Simulation summary

compound; space group; method; result
CuInMn2Te4; I-42m, #121; PBEsol+U; largest on-site spin moment 4.464 Bohr magnetons
ordered NbMoSe2.5S0.5; Pm, #6; GFN1-xTB (tight binding); density of electronic states g(E) within roughly 0.2 eV on either side of the Fermi level 0.488 states/eV per atom